First-principles data

Calculations on the reaction Ru(Me-amd)2(CO)* → Ru(Me-amd)2* + CO* on Ru(0001) (Me-amd: N,N'-dimethylacetamidinate) with harmonic transition-state theory on r2SCAN+rVV10//rev-vdW-DF2 (remark: the same calculation in rev-vdW-DF2 missed its lab check on barriers; an earlier saddle may be higher) yield a log10 k_f(200 °C) in s⁻¹ of 10.0, a log10 k_f(300 °C) in s⁻¹ of 10.8, a log10 k_f(400 °C) in s⁻¹ of 11.4 and a log10(k_rev/s⁻¹) at 300 °C, per site at unit coverages of 8.7. With harmonic transition-state theory on r2SCAN+rVV10//rev-vdW-DF2, we obtain for the reaction Rh(acac)(CO)2* → Rh(CH3C(O)CHC(CH2)O)(CO)2* + H* on Rh(111) precovered with 5.1 O per nm² (1.57 nm² cell, acac: acetylacetonate) (remark: the same calculation in rev-vdW-DF2 missed its lab check on clean surfaces' barriers; the slab's lower magnetic state isn't used; may be too fast, as any rise to the separated fragments isn't counted) a log10 k_f(200 °C) in s⁻¹ of 9.7, a log10 k_f(300 °C) in s⁻¹ of 10.2, a log10 k_f(400 °C) in s⁻¹ of 10.5 and a base-10 logarithm of the reaction probability per incident gas molecule at 300 °C, if not blocked by the layer of 0.0. Calculations on N₂H₄(a) → 2 NH₂(a) over Mo(110) with harmonic transition-state theory on r2SCAN+rVV10//rev-vdW-DF2 (remark: the same calculation in rev-vdW-DF2 missed its lab check on barriers) yield a log10 k_f(200 °C) in s⁻¹ of 10.0, a log10 k_f(300 °C) in s⁻¹ of 10.7, a log10 k_f(400 °C) in s⁻¹ of 11.1, a log10(k_rev/s⁻¹) at 300 °C, per site at unit coverages of -14.6 and a log₁₀ of the surface reaction probability per collision from the gas phase at 300 °C of 0.0. With harmonic transition-state theory on rev-vdW-DF2, we obtain for the reaction TaNCl4* → TaCl4* + N* on N-terminated ε-TaN(10-11) (remark: this method missed its lab check on barriers; the barrier may be far too high, as the path may not begin at the reactant's lowest pose; only an estimate, as no saddle converged) a log10 k_f(200 °C) in s⁻¹ of 6.4, a log10 k_f(300 °C) in s⁻¹ of 7.3, a log10 k_f(400 °C) in s⁻¹ of 7.9 and a log10(k_rev/s⁻¹) at 300 °C, per site at unit coverages of -0.5. Calculations on the dissociation of COH* into OH* and C* on Mo/N-terminated β-Mo₂N(001) with harmonic transition-state theory on rev-vdW-DF2 (remark: this method missed its lab check on barriers) yield a log10 k_f(200 °C) in s⁻¹ of 12.3, a log10 k_f(300 °C) in s⁻¹ of 12.4, a log10 k_f(400 °C) in s⁻¹ of 12.5 and a log10(k_rev/s⁻¹) at 300 °C, per site at unit coverages of -0.2. Calculations on the reaction Ti(CH3C(CH2)CH3)(N(CH3)2)2Cl* → Ti(N(CH3)2)2Cl* + CH3C(CH2)CH3* on Al-terminated γ-TiAl(110) with harmonic transition-state theory on rev-vdW-DF2 (remark: this method missed its lab check on barriers; the program warned about an electronic state) yield a log10 k_f(200 °C) in s⁻¹ of 8.1, a log10 k_f(300 °C) in s⁻¹ of 9.2, a log10 k_f(400 °C) in s⁻¹ of 9.9 and a log10(k_rev/s⁻¹) at 300 °C, per site at unit coverages of 1.3. Calculations on the reaction MoO2Cl2* + SiCl3* → MoO2Cl* + SiCl4* on Si-terminated hexagonal MoSi2(10-11) with harmonic transition-state theory on RPBE//rev-vdW-DF2 (remark: the surface itself rearranges; close to its periodic image, so may depend on the cell's size; only an estimate, as no saddle converged; further bonds break past the saddle) yield a log10 of the forward reaction rate per site in s⁻¹ at unit coverages and 200 °C of 0.8, a log10 of the forward reaction rate per site in s⁻¹ at unit coverages and 300 °C of 2.8, a log10 of the forward reaction rate per site in s⁻¹ at unit coverages and 400 °C of 4.3 and a log10(k_rev/s⁻¹) at 300 °C, per site at unit coverages of 1.0. Calculations on the surface reaction PH(ads) → H(ads) + P(ads) on Si-terminated CoSi₂(111) with harmonic transition-state theory on optB88-vdW//rev-vdW-DF2 (remark: the same calculation in rev-vdW-DF2 missed its lab check on barriers) yield a log10 k_f(200 °C) in s⁻¹ of 7.1, a log10 k_f(300 °C) in s⁻¹ of 8.2, a log10 k_f(400 °C) in s⁻¹ of 8.9 and a log10(k_rev/s⁻¹) at 300 °C, per site at unit coverages of 7.5. Calculations on Ti(NH₃)I* dissociation to Ti(NH₂)I* + H* on the TiN(100) surface exposing both N and Ti with harmonic transition-state theory on r2SCAN+rVV10//rev-vdW-DF2 (remark: the same calculation in rev-vdW-DF2 missed its lab check on barriers) yield a log10 k_f(200 °C) in s⁻¹ of 7.5, a log10 k_f(300 °C) in s⁻¹ of 8.2, a log10 k_f(400 °C) in s⁻¹ of 8.8 and a log10(k_rev/s⁻¹) at 300 °C, per site at unit coverages of -0.3. With harmonic transition-state theory on RPBE//rev-vdW-DF2, we obtain for the reaction CH₃NCH₂* → CH₃NCH* + H* on Ru/Si-terminated CsCl-type RuSi(110) a log10 k_f(200 °C) in s⁻¹ of 9.5, a log10 k_f(300 °C) in s⁻¹ of 10.3, a log10 k_f(400 °C) in s⁻¹ of 10.8, a log10(k_rev/s⁻¹) at 300 °C, per site at unit coverages of 7.9 and a log₁₀ of the surface reaction probability per collision from the gas phase at 300 °C of -6.4. Calculations on SiFI₂* dissociation to SiFI* + I* on the NiSi(111) surface exposing both Ni and Si with harmonic transition-state theory on RPBE//rev-vdW-DF2 yield a log10 k_f(200 °C) in s⁻¹ of 11.3, a log10 k_f(300 °C) in s⁻¹ of 11.5 and a log10 k_f(400 °C) in s⁻¹ of 11.7. Calculations on the reaction [CH3][N]1[Si]2[N]([CH3])[C]12[CH3]* → cyclo[C(CH3)N(CH3)SiN(CH3)]* on Ir(111) with harmonic transition-state theory on RPBE//rev-vdW-DF2 (remark: an earlier saddle may be higher; further bonds break past the saddle) yield a log10 k_f(200 °C) in s⁻¹ of -12.0, a log10 k_f(300 °C) in s⁻¹ of -8.4, a log10 k_f(400 °C) in s⁻¹ of -5.8 and a log10 k_r (s⁻¹) for the reverse reaction at 300 °C of 7.9.